Computed values

[r²SCAN+rVV10] O-deficient, Be-doped monoclinic HfO2 (P21/c), 3.12% of cation sites holding Be and 1.56% of O sites empty for charge neutrality, fully relaxed Hf31BeO63 supercell, one special quasi-random structure: average Bader charge per Be atom = 1.76 e, average Bader charge per Hf atom = 2.72 e, average Bader charge per O atom = -1.37 e
[r²SCAN+rVV10] wurtzite-type BeO with magnesium substituted on 8.33% of the cation sites, fully relaxed Be44Mg4O48 supercell, one special quasi-random structure: average Bader charge per Be atom = 1.76 e, average Bader charge per Mg atom = 1.73 e, average Bader charge per O atom = -1.75 e
[r²SCAN+rVV10] O-deficient, Be-doped monoclinic HfO2 (P21/c), 3.12% of cation sites holding Be and 1.56% of O sites empty for charge neutrality, -2% biaxial strain relative to the polar phase's (001) plane, lowest-energy orientation for this phase, one Hf31BeO63 SQS cell: average Bader charge per Be atom = 1.76 e, average Bader charge per Hf atom = 2.71 e, average Bader charge per O atom = -1.36 e
[r²SCAN+rVV10] antipolar orthorhombic Pbca ZrO2 with a beryllium cation fraction of 9.38% and a compensating oxygen-vacancy concentration of 4.69% of O sites, fully relaxed Zr29Be3O61 supercell, one special quasi-random structure: average Bader charge per Be atom = 1.76 e, average Bader charge per Zr atom = 2.68 e, average Bader charge per O atom = -1.36 e
[r²SCAN+rVV10] O-deficient, Be-doped monoclinic Hf0.5Zr0.5O2 (P21/c), 3.12% of cation sites holding Be and 1.56% of O sites empty for charge neutrality, +2% biaxial strain relative to the polar phase's (001) plane, lowest-energy orientation for this phase, one Zr16Hf15BeO63 SQS cell: average Bader charge per Be atom = 1.76 e, average Bader charge per Hf atom = 2.72 e, average Bader charge per Zr atom = 2.68 e, average Bader charge per O atom = -1.36 e
[r²SCAN+rVV10] Be-doped tetragonal (P42/nmc) ZrO2 with Be on 3.12% of cation sites and compensating vacancies on 1.56% of O sites, 0% biaxial strain relative to the polar phase's (001) plane, lowest-energy orientation for this phase, one Zr31BeO63 SQS cell (remark: the tetragonal cell is distorted, and is tetragonal only on average): average Bader charge per Be atom = 1.77 e, average Bader charge per Zr atom = 2.69 e, average Bader charge per O atom = -1.35 e
[r²SCAN+rVV10] Be-doped tetragonal (P42/nmc) ZrO2 with Be on 6.25% of cation sites and compensating vacancies on 3.12% of O sites, fully relaxed Zr30Be2O62 supercell, one special quasi-random structure: average Bader charge per Be atom = 1.77 e, average Bader charge per Zr atom = 2.69 e, average Bader charge per O atom = -1.36 e
[r²SCAN+rVV10] antipolar orthorhombic Pbca HfO2 with a beryllium cation fraction of 9.38% and a compensating oxygen-vacancy concentration of 4.69% of O sites, fully relaxed Hf29Be3O61 supercell, one special quasi-random structure: average Bader charge per Be atom = 1.76 e, average Bader charge per Hf atom = 2.72 e, average Bader charge per O atom = -1.38 e
[r²SCAN+rVV10] wurtzite-type BeO with zinc substituted on 4.17% of the cation sites, fully relaxed Be46Zn2O48 supercell, one special quasi-random structure: average Bader charge per Be atom = 1.76 e, average Bader charge per Zn atom = 1.29 e, average Bader charge per O atom = -1.74 e